* trigonal Ga2 Mg2 S3 Se2 [P-3m1]: r2SCAN+rVV10 rms vibrational amplitude of magnesium in the c direction at 298 K 0.110 Å, 298 K rms displacement ⟨u_⊥c²⟩^(1/2) of magnesium atoms 0.106 Å, rms vibrational amplitude of gallium in the c direction at 298 K 0.099 Å, 298 K rms displacement ⟨u_⊥c²⟩^(1/2) of gallium atoms 0.096 Å, rms vibrational amplitude of selenium in the c direction at 298 K 0.099 Å, 298 K rms displacement ⟨u_⊥c²⟩^(1/2) of selenium atoms 0.090 Å